compound, space group, case, functional, remark, ¹⁷⁷Hf isotropic hyperfine parameter a_iso [MHz], dipolar ¹⁷⁷Hf hyperfine coupling constant T (A∥ = a_iso + 2T) [MHz]
HfO2 (hafnium oxide), #29, "Si–Si defect pair (SiHf–SiHf), charge -1, spin 1/2, about C1 symmetry, nucleus: Hf with 7 O at 2.05 to 2.68 Å, 3.24 Å from the atom with the most spin", r2SCAN on HSE06 geometries, this charge is never the stable one; the electron may be partly the host's own; the isotropic part lacks core polarization, 12.5, 0.78